First-principles data

DFT-r2SCAN predicts that NiBa2Ge2P5 in P1 has a net magnetization of 0.0 μB/atom.
r²SCAN+U predicts that WNbO4 in I41md has a net magnetization of 0.0 μB/atom.
DFT-r2SCAN predicts that FeSc in P6/mmm has a net magnetization of 0.0 μB/atom.
r²SCAN+rVV10 predicts that Ag2ZnSnS3 in Ama2 has a net magnetization of 0.0 μB/atom.
r²SCAN+rVV10 gives Au3Ni2LaSb4 in Cm a net magnetization of 0.0 μB/atom.
r²SCAN+rVV10 predicts that V3Se4S2 in P-6m2 (remark: the magnetic order is undecided) has a net magnetization of 0.0 μB/atom.
DFT-r2SCAN gives Ni9Ti2Hf in P63/mmc a net magnetization of 0.0 μB/atom.
r²SCAN+rVV10 predicts that BiRhCo in P63/mmc has a net magnetization of 0.0 μB/atom.